Q: What does r2SCAN+U give for V$_2$SiO$_4$ in Pnma, no. 62?
A: The largest altermagnetic splitting is 0.03 eV, the mean altermagnetic splitting is 0.002 eV and the lead of the best altermagnetic order over the best other is 0.2 meV per magnetic atom.

Q: What does r2SCAN+U give for LiCo$_2$F$_6$ (lithium cobalt fluoride) in P4$_2$nm, no. 102?
A: The largest altermagnetic splitting is 0.24 eV, the mean altermagnetic splitting is 0.037 eV and the lead of the best altermagnetic order over the best other is 4.3 meV per magnetic atom.

Q: What does r2SCAN give for perovskite scandium chromite?
A: The largest altermagnetic splitting is 0.15 eV, the mean altermagnetic splitting is 0.018 eV and the lead of the best altermagnetic order over the best other is 1.3 meV per magnetic atom.

Task: estimate the r2SCAN result for La2CoO3F3 in C2/c.
Answer: largest altermagnetic splitting 0.11 eV, mean altermagnetic splitting 0.013 eV and lead of the best altermagnetic order over the best other 0.0 meV per magnetic atom

Q: What does r2SCAN+U give for Sr2MnInO5 in Ima2?
A: The largest altermagnetic splitting is 0.16 eV, the mean altermagnetic splitting is 0.013 eV and the lead of the best altermagnetic order over the best other is 3.6 meV per magnetic atom.

Task: estimate the r2SCAN+U result for rhombohedral BiFeO3 in R3c.
Answer: largest altermagnetic splitting 0.32 eV, mean altermagnetic splitting 0.052 eV and lead of the best altermagnetic order over the best other 58.6 meV per magnetic atom

Q: What does r2SCAN give for ZnMnCrO4 in P43?
A: The largest altermagnetic splitting is 0.18 eV, the mean altermagnetic splitting is 0.036 eV and the lead of the best altermagnetic order over the best other is 3.4 meV per magnetic atom.

Task: estimate the r2SCAN+U result for CrSiO3 in Pnma, #62.
Answer: largest altermagnetic splitting 0.05 eV, mean altermagnetic splitting 0.007 eV and lead of the best altermagnetic order over the best other 2.0 meV per magnetic atom

Task: estimate the r2SCAN result for MnCN$_2$ (manganese(II) carbodiimide) in I$\bar{4}$2d, no. 122.
Answer: largest altermagnetic splitting 0.13 eV, mean altermagnetic splitting 0.023 eV and lead of the best altermagnetic order over the best other 17.8 meV per magnetic atom

Task: estimate the r2SCAN result for NaPrFe$_2$O$_5$ (sodium praseodymium iron oxide) in P2$_1$2$_1$2$_1$, no. 19.
Answer: largest altermagnetic splitting 0.04 eV, mean altermagnetic splitting 0.008 eV and lead of the best altermagnetic order over the best other 24.9 meV per magnetic atom

Task: estimate the r2SCAN+rVV10 result for FeAsO$_4$ (iron(III) arsenate) in I4$_1$md, no. 109.
Answer: largest altermagnetic splitting 0.92 eV, mean altermagnetic splitting 0.233 eV and lead of the best altermagnetic order over the best other 15.5 meV per magnetic atom

Task: estimate the r2SCAN+U result for NiMnO$_2$ (nickel manganese oxide) in Fd$\bar{3}$m, no. 227.
Answer: largest altermagnetic splitting 0.23 eV, mean altermagnetic splitting 0.026 eV and lead of the best altermagnetic order over the best other 22.0 meV per magnetic atom

Q: What does r2SCAN+U+rVV10 give for MgMnF$_4$ (magnesium manganese fluoride) in I4$_1$md, no. 109?
A: The largest altermagnetic splitting is 0.26 eV, the mean altermagnetic splitting is 0.061 eV and the lead of the best altermagnetic order over the best other is 4.3 meV per magnetic atom.

Q: What does r2SCAN+U give for Sm2MnFeO6 in P21/c?
A: The largest altermagnetic splitting is 0.34 eV, the mean altermagnetic splitting is 0.118 eV and the lead of the best altermagnetic order over the best other is 3.1 meV per magnetic atom.

Task: estimate the r2SCAN+U result for CoO (cobaltous oxide) in P4$_2$/mmc, no. 131.
Answer: largest altermagnetic splitting 1.40 eV, mean altermagnetic splitting 0.302 eV and lead of the best altermagnetic order over the best other 21.8 meV per magnetic atom

Task: estimate the r2SCAN+U+rVV10 result for Co$_2$CrI$_6$ (cobalt chromium iodide) in Pnnm, no. 58.
Answer: largest altermagnetic splitting 0.29 eV, mean altermagnetic splitting 0.041 eV and lead of the best altermagnetic order over the best other 10.4 meV per magnetic atom

Q: What does r2SCAN+U give for BaNiO2 in Fdd2, #43?
A: The largest altermagnetic splitting is 0.30 eV, the mean altermagnetic splitting is 0.061 eV and the lead of the best altermagnetic order over the best other is 2.4 meV per magnetic atom.

Q: What does r2SCAN give for La$_2$AgRuO$_6$ (lanthanum silver ruthenium oxide) in P2$_1$/c, no. 14?
A: The largest altermagnetic splitting is 0.28 eV, the mean altermagnetic splitting is 0.037 eV and the lead of the best altermagnetic order over the best other is -0.2 meV per magnetic atom.

Task: estimate the r2SCAN+U result for MnV$_2$O$_5$ (manganese vanadium oxide) in C2/c, no. 15.
Answer: largest altermagnetic splitting 0.52 eV, mean altermagnetic splitting 0.069 eV and lead of the best altermagnetic order over the best other 1.8 meV per magnetic atom

Q: What does r2SCAN give for NaCrF$_4$ (sodium chromium fluoride) in P2$_1$/c, no. 14?
A: The largest altermagnetic splitting is 0.04 eV, the mean altermagnetic splitting is 0.008 eV and the lead of the best altermagnetic order over the best other is 0.0 meV per magnetic atom.

Task: estimate the r2SCAN result for Fe$_4$Ba$_4$O$_9$F$_2$ in C2, no. 5.
Answer: largest altermagnetic splitting 0.30 eV, mean altermagnetic splitting 0.065 eV and lead of the best altermagnetic order over the best other 65.5 meV per magnetic atom

Task: estimate the r2SCAN+U result for Ca$_2$Fe$_2$O$_5$ (dicalcium ferrite) in Pmc2$_1$, no. 26.
Answer: largest altermagnetic splitting 0.08 eV, mean altermagnetic splitting 0.016 eV and lead of the best altermagnetic order over the best other 35.4 meV per magnetic atom

Q: What does r2SCAN+U give for TiRuO4 in I41/a?
A: The largest altermagnetic splitting is 0.46 eV, the mean altermagnetic splitting is 0.101 eV and the lead of the best altermagnetic order over the best other is 64.2 meV per magnetic atom.

Task: estimate the r2SCAN result for FeMnCuK$_2$S$_4$ in P4$_2$22, no. 93.
Answer: largest altermagnetic splitting 0.20 eV, mean altermagnetic splitting 0.042 eV and lead of the best altermagnetic order over the best other 3.0 meV per magnetic atom